{"formula": "Al6Ga2Mn", "sg": "P-62m, No. 189", "case": "uniaxial strain ε = +2% along [0001]", "xc": "GGA-PBEsol", "volume [Å³ per atom]": 15.8}
{"formula": "AgBGe4N4", "sg": "P-43m, No. 215", "xc": "GGA-PBEsol", "hole mass (harmonic mean over directions) [m_e]": 0.943}
{"formula": "CoPt5", "sg": "Cmmm", "xc": "LAK", "net magnetic moment [μB per atom]": 0.71}
{"formula": "MgO5Zn4", "sg": "Immm, No. 71", "case": "ε_biax = -1% in the (001) plane", "xc": "GGA-PBEsol", "volume [Å³ per atom]": 9.6}
{"formula": "SrCu2S2", "sg": "I4/mmm", "xc": "PBEsol+D3", "remark": "without LO-TO splitting", "highest zone-center phonon frequency [cm⁻¹]": 318}
{"formula": "AuInSnTe4", "sg": "I-4, No. 82", "case": "with the lattice vectors of AgInSnTe4", "xc": "r²SCAN", "mean electron effective mass [electron masses]": 0.07}
{"formula": "AgAlCuMn", "sg": "F-43m, No. 216", "case": "ε_biax = -2% in the (001) plane", "xc": "LDA", "net magnetic moment [μB per atom]": 0.88}
{"formula": "NiPdPt2Zr4", "sg": "P1, No. 1", "case": "P1 ordering, 56% unlike pairs", "xc": "r²SCAN", "density [g/cm³]": 10.33, "mean distance to the nearest neighbour [Å]": 2.733, "lattice constant a [Å]": 6.893, "lattice constant b [Å]": 7.693, "lattice constant c [Å]": 9.391}